Simulation summary

| formula | symmetry | case | functional | mean isomer shift against Ir metal [mm/s] |
|---|---|---|---|---|
| Ir5RuLa8 | I-4 | 193Ir Mössbauer spectrum | DFT-r2SCAN | 2.92 |
| Ir3NiY2Ge4 | P-4m2 | 193Ir Mössbauer spectrum | DFT-r2SCAN | 0.58 |
| Ir6CoV3 | P21/m | 193Ir Mössbauer spectrum | DFT-r2SCAN | 0.92 |
| Ir2CrMo | Pmm2 | 193Ir Mössbauer spectrum | DFT-r2SCAN | 1.10 |
| Ir4CoLa2P3 | P-4m2 | 193Ir Mössbauer spectrum | DFT-r2SCAN | -0.13 |
| Zn2Ir2CoMnTa2 | P-4m2 | 193Ir Mössbauer spectrum | DFT-r2SCAN | 1.08 |
| SnGaIr2Sr | P4/nmm | 193Ir Mössbauer spectrum | DFT-r2SCAN | -0.03 |
| Ga2CuIr2FeHf2 | P-4m2 | 193Ir Mössbauer spectrum | DFT-r2SCAN | 0.87 |